Compound, Case, Theory, Remark, Result
hexagonal Zr₃Al₃C₅(0001) deposited on cubic CrN(100), -, r2SCAN+rVV10 with HSE06 band edges, this method failed a lab check: a barrier's change between two metals on one substrate, n-type SBH 0.25 eV; p-type SBH 1.37 eV
hexagonal WN(0001) deposited on monoclinic B₄C(010), -, r2SCAN+rVV10 with HSE06 band edges, this method failed a lab check: a barrier's change between two metals on one substrate, n-type SBH 2.20 eV; p-type SBH 1.59 eV
Te in place of Si at the interface of C54-TiSi2(111) on Si(001), 1.12×10¹⁴ per cm², r²SCAN, an idealized interface; this method failed its lab check, Schottky barrier height for electrons 0.25 eV; ΦBp 0.53 eV
hexagonal LiPd(0001) deposited on trigonal Ge₂Sb₂Te₅(0001), -, r2SCAN+rVV10 with HSE06 band edges, this method failed a lab check: a barrier's change between two metals on one substrate, n-type SBH 0.28 eV; p-type SBH 0.05 eV
trigonal PtSe₂(0001) deposited on cubic SiGe(110), -, r2SCAN+rVV10 with HSE06 band edges, this method failed a lab check: a barrier's change between two metals on one substrate, n-type SBH 0.62 eV; p-type SBH 0.39 eV
AlAs(110)–TaSi₂ interface, -, r2SCAN with HSE06 band edges, this method failed a lab check: a barrier's change between two contacts on one III–V crystal; this method failed a lab check: a barrier's change between two nitrides or other such compounds on Si or Ge, n-type SBH 0.90 eV; p-type SBH 1.10 eV
tetragonal HfH₂(112) deposited on orthorhombic GeAsSe(001), -, r2SCAN+rVV10 with HSE06 band edges, this method failed a lab check: a barrier's change between two metals on one substrate, n-type SBH 1.03 eV; p-type SBH 1.25 eV
AlGaSb₂(110)–Cu interface, -, r2SCAN with HSE06 band edges, this method failed a lab check: a barrier's change between two contacts on one III–V crystal; this method failed a lab check: a barrier's change between two nitrides or other such compounds on Si or Ge, n-type SBH 0.39 eV; p-type SBH 0.45 eV
AlGaN₂(10-10)–Pd₃Sn interface, -, r2SCAN with HSE06 band edges, this method failed its lab check, n-type SBH 2.25 eV; p-type SBH 1.93 eV
Pm-3n W(100) on F-43m AlP(110), -, r2SCAN+rVV10 with HSE06 band edges, this method failed a lab check: a barrier's change between two metals on one substrate, n-type SBH 0.66 eV; p-type SBH 1.61 eV
I41/amd Sn(100) on Fd-3m ZnAl2O4(111), -, r2SCAN+rVV10 with HSE06 band edges, this method failed a lab check: a barrier's change between two metals on one substrate, n-type SBH 2.42 eV; p-type SBH 3.62 eV
GaN(10-10)–Re₂P interface, -, r2SCAN with HSE06 band edges, this method failed its lab check, n-type SBH 0.53 eV; p-type SBH 2.62 eV
hexagonal ScB₂(0001) deposited on hexagonal WS₂(0001), -, r2SCAN+rVV10 with HSE06 band edges, this method failed a lab check: a barrier's change between two metals on one substrate, n-type SBH 0.53 eV; p-type SBH 0.97 eV
YGa on ZnO(0001), -, r2SCAN with HSE06 band edges, this method failed its lab check, n-type SBH -0.48 eV; p-type SBH 2.98 eV
YCu5 on GaAs(001), -, r2SCAN with HSE06 band edges, this method failed its lab check, n-type SBH 0.44 eV; p-type SBH 0.78 eV
1L α-In₂Se₃ (tetrahedral In down)/CoSi₂(111) interface, -, r2SCAN+rVV10 with HSE06 band edges, "this method failed a lab check: a barrier's change between two contacts, against spectra", n-type SBH 0.661 eV; p-type SBH 0.877 eV